Calculated properties

α-cristobalite SiO2(101) with a single-silanol density of 4.9 nm⁻², band of the Si-O stretch of O bonded to Hf and Si (mixed with the O-C stretch of CH3 bonded to O; one mode per cell) at the reacting site after the step O-H* + Hf(OMe)4 → O-Hf(OMe)3* + MeOH, cell covering 1.6 square nanometres | rev-vdW-DF2 (remark: not checked against measurements; the product may have lower forms) | per-cell infrared absorption intensity for light polarized normal to the surface 530 km/mol